Formula; Symmetry; System; Theory; Remark; Result
tetragonal Nb4N5; I4/m; after r2SCAN structural relaxation; DFT (r2SCAN); -; "ballistic-limit conductance per cross-sectional area, current crossing the (001) plane 0.759 ×10¹⁵ S/m²; ballistic-limit conductance per cross-sectional area, current crossing the (100) plane 0.259 ×10¹⁵ S/m²; ballistic-limit conductance per cross-sectional area, current crossing the (110) plane 0.273 ×10¹⁵ S/m²; ballistic-limit conductance per cross-sectional area, current crossing the (101) plane 0.691 ×10¹⁵ S/m²; ballistic-limit conductance per cross-sectional area, current crossing the (111) plane 0.642 ×10¹⁵ S/m²"
(101) surface of α-cristobalite SiO2 with a single-silanol density of 4.9 nm⁻²; -; "Cl atom (in ClMoO2; bonded to Mo) of the adsorbed product of the step O-SiMe3* + MoO2Cl2 → O-MoO2Cl* + SiMe3Cl (earlier: SiMe3(NMe2) binds at O-H and loses NMe2 as HNMe2), areal coverage of 0.61 per square nanometer"; r2SCAN on r2SCAN+rVV10 geometries; the product may have lower forms; "Bader charge on Cl in the ground state -0.50 e; net Bader charge of the core-ionized chlorine atom, core-hole charge included 0.14 e; number of electrons gained by the adsorbate on core-hole formation from Bader analysis, which overestimates the charge transfer 0.19"
gas-phase reaction Al(C2H5)Cl2 → AlHCl2 + C2H4; -; -; r2SCAN-D4//PBE0-D3(BJ); the same calculation in ωB97M-V missed its lab check on main-group barriers; enthalpy barrier at 298 K for one step 137.6 kJ mol⁻¹
Cl2/RuAl(110) adsorption system with a bare substrate; -; coverage 1.00 per nm², reacted: split into 2 × Cl (on Al and Ru), 1 Cl-Cl bond opened; r2SCAN+rVV10; -; "net Bader charge on the adsorbate's original atoms -1.33 e; adsorbate-induced work function change 0.10 eV"
amorphous InGaZnO4 (a-InGaZnO4); -; O atom (bonded to 1 Ga and 2 Zn at 1.86 to 2.00 Å), quenched, defect-free, sample ID 1; r2SCAN with semicore states; "such values missed their lab check; a learned potential made the glass"; ¹⁷O quadrupolar coupling constant C_Q 4.09 MHz
reaction NiH(tmeda)Cl* + H* → Ni(tmeda)Cl* + H2* on Al/Ni-terminated NiAl(110); -; tmeda: tetramethylethylenediamine; r2SCAN+rVV10//rev-vdW-DF2; "the same calculation in rev-vdW-DF2 missed its lab check; only an estimate, as no saddle converged; further bonds break past the saddle"; ETS − EIS, with the reactants adsorbed separately as the initial state 1.16 eV
Pca2_1 Hf0.5Zr0.5O2:(La,Ce) with 12.5% La and 6.25% Ce on the cation sublattice and 3.12% charge-compensating V_O on the O sublattice; -; at zero stress, single quasirandom Hf13Zr13La4Ce2O62 supercell without domain walls, tensor axes: 1 long axis, 3 along P (P = 0 in fluorite); hybrid DFT (HSE06); "not checked against measurements; the polar phase is strongly distorted"; "e33 -0.87 C/m2; e31 -1.06 C/m2; e32 -1.01 C/m2; e15 0.06 C/m2; e24 0.37 C/m2"
a free-standing (110) film of 6 cation layers cut from tetragonal (P42/nmc) ZrO2; -; indexed on a 3.6 × 3.6 × 5.2 Å cell, 1×2 cell, bare, held to its symmetry; r2SCAN+rVV10; "not checked against measurements; keeps its phase only while its symmetry is held"; "⟨M–O⟩ bond length of 2-coordinated surface O atoms 1.99 angstrom; average Bader charge of surface O_2c -1.23 e; ⟨M–O⟩ bond length of 4-coordinated surface O atoms 2.27 angstrom; average Bader charge of surface O_4c -1.38 e"